Calculated properties

KMgI3 (Pnma)
functional: HSE06
computed band gap: 4.26 eV

Ba3BiN4 (Immm)
functional: r2SCAN
spin polarisation of the current, negative for the minority spin: 0.00 %
lowest plasma frequency of any direction: 0.43 eV
highest plasma frequency of any direction: 2.53 eV
resistivity times mean free path: 40.1 10⁻¹⁶ Ω m²
resistivity times mean free path, along the best axis: 26.2 10⁻¹⁶ Ω m²
resistivity times mean free path, along the worst axis: 894.3 10⁻¹⁶ Ω m²

NbReTe (F-43m)
functional: r2SCAN
computed least direct gap: 0.92 eV

YSn2 (Cmcm)
functional: rev-vdW-DF2
net magnetic moment: 0.00 μB/atom